Calculated properties

## pristine surface of amorphous InGaZnO4, Cl atom (in Cl3Si; bonded to Si, and to Zn of the surface) of reacted SiCl4 (split into Cl3Si (on O and Zn) and Cl (on Ga)), adsorption density 0.86 nm⁻²
HSE06 ΔSCF on r²SCAN+rVV10 geometries results
remark: not checked against measurements; one small patch, and a learned potential made the glass; other products may be lower
ΔBE(Cl 2p3/2) vs. Cl bonded to Si in SiCl4(g): -0.30 eV